First-principles data

PdLi2Au4 (Immm) by r2SCAN+SOC => N(E) within ~0.4 eV of E_F 0.296 states/eV per atom
RhSr3N3 (P63/m) by HSE06 => N(E) within ~0.4 eV of E_F 0.255 states/eV per atom
Y5Si3 (P63/mcm), Na substituting for Si, 1 in 12 by r2SCAN+SOC => N(E) within ~0.4 eV of E_F 0.661 states/eV per atom
GaCuSrSi2 (I-4m2), point defect C_i^0, 25-atom cell by AM05 => N(E) within ~0.4 eV of E_F 0.301 states/eV per atom
Ni4CoFe (P3m1), point defect Ru_Fe, 11.1% Ru by r2SCAN+rVV10 => N(E) within ~0.4 eV of E_F 1.039 states/eV per atom, DOS spin polarization near E_F -69.94 %, total spin magnetic moment of the cell 65.88 μB, largest local magnetic moment (spin contribution) 2.884 μB
Ca5Al4 (C2/m) by r2SCAN+rVV10 => N(E) within ~0.4 eV of E_F 0.667 states/eV per atom
InSnSb (P3m1), Ga substituting for Sn, 16.7% Ga by PBEsol => N(E) within ~0.4 eV of E_F 0.411 states/eV per atom
NbNi2 (P63/mmc) by HSE06 => N(E) within ~0.4 eV of E_F 0.981 states/eV per atom
RhTi2 (I4/mmm) by TASK => N(E) within ~0.4 eV of E_F 0.516 states/eV per atom
Ga2Ru2Sc (P4/mbm), point defect V_Sc^0, 30-atom cell by PBEsol => N(E) within ~0.4 eV of E_F 0.500 states/eV per atom
AlMn3V2 (P4/mmm), point defect Ti_Mn (next to 6 Mn and 8 V), 1 in 12 by PBEsol => N(E) within ~0.4 eV of E_F 0.893 states/eV per atom, DOS spin polarization near E_F -26.25 %, total spin magnetic moment of the cell 3.68 μB, largest local magnetic moment (spin contribution) 0.854 μB
ScAsTe (P4/nmm), neutral As-on-Sc antisite, 24-atom cell by PBEsol (remark: doubtful) => N(E) within ~0.4 eV of E_F 0.302 states/eV per atom
BiNb4Sc4As3 (Amm2) by r2SCAN => N(E) within ~0.4 eV of E_F 0.645 states/eV per atom, excess enthalpy over a mechanical mixture of I4/mmm ScNbBi and I4/mmm ScNbAs 40.30 meV atom⁻¹
Pd3RhCa4 (P4/mmm) by LAK => N(E) within ~0.4 eV of E_F 0.366 states/eV per atom
Ti3Ge (I4/mmm), point defect Bi_Ge, 1 in 9 by r2SCAN => N(E) within ~0.4 eV of E_F 1.036 states/eV per atom
Zr4RhGe (I422) by BEEF-vdW => N(E) within ~0.4 eV of E_F 1.015 states/eV per atom
Pd2AuSnSb (P3m1), Al substituting for Sn, 1 in 6 by HSE06 => N(E) within ~0.4 eV of E_F 0.286 states/eV per atom
Pt6YB2 (P6/mmm) by PBEsol => N(E) within ~0.4 eV of E_F 0.308 states/eV per atom
D022 Pd3Ta (I4/mmm), point defect Al_Ta, 1 in 9 by r2SCAN => N(E) within ~0.4 eV of E_F 0.370 states/eV per atom
CuNi9Nb2 (P4/mmm), point defect Au_Cu, 1 in 4 by LDA => N(E) within ~0.4 eV of E_F 0.625 states/eV per atom
BiIrBa2O6 (P-1) by rev-vdW-DF2 => N(E) within ~0.4 eV of E_F 0.448 states/eV per atom, DOS spin polarization near E_F -42.81 %, largest local magnetic moment (spin contribution) 1.113 μB
CaMnSb2 (P4/nmm), neutral Mn-on-Sb antisite (4-fold site), 32-atom cell by TASK (remark: not the ground state; doubtful) => N(E) within ~0.4 eV of E_F 0.258 states/eV per atom, total spin magnetic moment of the cell 40.42 μB
Cu5Pt3 (Cmmm), point defect Zn_Cu (site 1 of 3), 1 in 20 by EV93 => N(E) within ~0.4 eV of E_F 0.651 states/eV per atom
Pt2Ge (P31m), Be substituting for Ge (site 1 of 2), 1 in 9 by r2SCAN+SOC => N(E) within ~0.4 eV of E_F 0.341 states/eV per atom
Sc2RuZn4 (P4/nmm) by HSE06 => N(E) within ~0.4 eV of E_F 0.157 states/eV per atom
Pd8CdTe6 (Pm), middle pair by HSE12s => N(E) within ~0.4 eV of E_F 0.372 states/eV per atom
GaSc4N3 (P63/mmc), point defect S_N (site 1 of 2), 16.7% S by HISS => N(E) within ~0.4 eV of E_F 0.233 states/eV per atom
TiZr4Hf2N7 (Cm), point defect V_Zr^0 (site 4 of 4), 42-atom cell by PBEsol => N(E) within ~0.4 eV of E_F 0.313 states/eV per atom
LuPd2Si2 (I4/mmm), Au substituting for Pd, 1 in 10 by r2SCAN+SOC => N(E) within ~0.4 eV of E_F 0.427 states/eV per atom
SrZn4Ge3 (P4/mmm) by AM05 => N(E) within ~0.4 eV of E_F 0.217 states/eV per atom
PdV3N (R-3m) by HSE06 => N(E) within ~0.4 eV of E_F 0.632 states/eV per atom
V2WNb3C6 (Pm) by r2SCAN => N(E) within ~0.4 eV of E_F 0.431 states/eV per atom